First-principles data

the Nb-Ru-Zn compound Nb8Ru3Zn (space group P4/mmm) was studied in r²SCAN, where its second-order elastic constant C33 equals 294.1 GPa, its second-order elastic constant C44 equals 58.24 GPa, its isotropic Poisson ratio (VRH) equals 0.385, its polycrystalline longitudinal sound velocity equals 5.453 km s⁻¹, its polycrystalline transverse sound velocity equals 2.358 km s⁻¹ and its θ_D from the mean sound velocity equals 311.0 K.
Ni5AuIn2 (space group I4/mmm) was studied in PBEsol, where its second-order elastic constant C33 equals 203.1 GPa, its second-order elastic constant C44 equals 104.8 GPa, its highest spin magnetic moment among all atomic sites equals 0.140 Bohr magnetons, its isotropic Poisson ratio (VRH) equals 0.334, its polycrystalline longitudinal sound velocity equals 4.827 km s⁻¹ and its polycrystalline transverse sound velocity equals 2.412 km s⁻¹.